DFT results

* BaPbTi2O6 (space group P4/mmm, #123): PBEsol enthalpy of formation -2.79 eV/atom
* SnBiSbS4 (space group I-4m2, #119): PBE enthalpy of formation -0.24 eV/atom
* Pb3CdSe4 (space group R-3m, #166): PBEsol enthalpy of formation -0.52 eV/atom
* Ga4N3P (space group Imm2): PBE+D4 enthalpy of formation -0.13 eV/atom
* La2FeScO6 (space group P4/mmm, #123): PBEsol enthalpy of formation -2.95 eV/atom
* HfZrSiGeTe8, isolated sheet: PET-OMat-S (machine-learned potential) enthalpy of formation -0.47 eV/atom
* Na6Li2CrO6 (space group R-3, #148): PBE+U enthalpy of formation -1.59 eV/atom
* TiC3O8 (space group Cmmm, #65): PBE (remark: doubtful: it includes the strain energy of another functional's geometry) enthalpy of formation -0.15 eV/atom
* Na3PAs2Cl2 (space group Fmm2, #42): PBE+D4 (remark: doubtful: it includes the strain energy of another functional's geometry) enthalpy of formation -0.71 eV/atom
* barium indium tantalate (Ba2InTaO6) (space group P4/mmm, #123): PBEsol enthalpy of formation -2.71 eV/atom
* Ta4NbW3C4 (space group Pm, #6): PBEsol enthalpy of formation -0.44 eV/atom
* SrHf3O6 (space group P4/mmm, #123): PBE (remark: doubtful: it includes the strain energy of another functional's geometry) enthalpy of formation -2.75 eV/atom